Calculated properties

[SevenNet-l3i5 (machine-learned potential)] GaP in R-3m, +3% shear strain between [11-20] and [1-100]: E_strained − E_unstrained = 1.729 meV per atom, shear component of the stress tensor = 0.880 GPa
[PBEsol] Ag₂SnBiTe₄ in Imma, orthorhombic, ordered Imma structure with 46% unlike-atom pairs: V/N = 27.4 Å3/atom
[r²SCAN] La₄GeSi₃ in Pmm2, orthorhombic, -0.75% isotropic strain within the (001) plane: near-Fermi-level density of states (DOS, window half-width ≈ 0.2 eV) = 0.852 states/eV per atom, E_strained − E_unstrained = 1.258 meV per atom, average in-plane stress (σxx + σyy)/2 (tensile > 0) = -1.070 GPa
[SCAN] Pd₇Sn in Fm3̄m, cubic (remark: doubtful: it includes the strain energy of another functional's geometry): enthalpy of formation = -0.26 eV per atom
[PBEsol] Mo₃Co₂NiSi₃ in P3m1, trigonal, +2% axial strain along [11̄00] at fixed cross-section: near-Fermi-level density of states (DOS, window half-width ≈ 0.2 eV) = 0.607 states/eV per atom, E_strained − E_unstrained = 4.138 meV per atom, uniaxial tensile stress (negative in compression) = 4.677 GPa
[r²SCAN] Sc₂OsAu in P4/mmm, tetragonal: compression modulus = 135 GPa
[rev-vdW-DF2] GaAlO₃ in Cmc2₁, orthorhombic: enthalpy of formation = -2.54 eV per atom
[LAK] La₄SeS₃O₄ in Cm, monoclinic (remark: doubtful): directionally averaged hole effective mass (harmonic mean) = 0.883 m_0
[r2SCAN+rVV10] C₆Cl₄O₆Ru₂ in C2/m, monoclinic, pressurized to 2 GPa: theoretical E_gap = 2.93 eV
[r²SCAN] PbSn₂Se₃ in Immm, orthorhombic, +2.25% isotropic strain within the (001) plane: V/N = 28.8 Å3/atom
[TASK] Ga₃Al₂N₃As₂ in Cm, monoclinic (remark: doubtful: the gap is so narrow that the bands may be inverted): directionally averaged hole effective mass (harmonic mean) = 0.361 m_0
[r²SCAN] Co₃CuNi₄ in Cm, monoclinic, +3% isotropic strain within the (001) plane: V/N = 11.2 Å3/atom